interstitial F at the coincidence interface of tetragonal WSi2(110) with Ti-terminated TiN(111), one solute atom per 0.71 nm², matched at 4:9 surface cells, rotated by 0.2°, TiN strained by 1.2% and 0.4%
functional: RPBE
remark: not checked against measurements; an idealized interface, with no sites tried inside the TiN
E_seg at the most stable site, relative to a bulk WSi₂ interstitial site (negative = bound): -4.07 eV

t-WSi₂(110)/Si-terminated 3C-SiC(111) coincidence interface containing interstitial F, area per solute 0.71 nm², supercell with 4:9 surface cells, rotation angle 0.2°, in-plane strains in SiC of -1.7% and -2.5%
functional: RPBE
remark: not checked against measurements; an idealized interface, with no sites tried inside the SiC
E_seg at the most stable site, relative to a bulk WSi₂ interstitial site (negative = bound): -4.38 eV